Computed values

compound	system	functional	remark	result
Se(CF3)⁻ + CF3 channel of dissociative attachment to Se(CF3)2 in the gas phase	-	r2SCAN-D4//ωB97X-D3(BJ)	not checked against measurements	thermodynamic threshold energy at 0 K -0.32 eV
Fe(CO)5 adsorbed on the hydroxylated α-Al2O3 (0001) surface (15.3 bridging OH nm⁻²)	adsorbed without dissociation, 0.73/nm²	RPBE-D3//r2SCAN+rVV10	not checked against measurements	E_ads (negative for stable adsorption) -0.65 eV